crystal, space group, method, remark, highest optical phonon frequency at Γ [cm⁻¹]
BeIn2N4Si, #121, SevenNet-0 (machine-learned potential), without LO-TO splitting, 705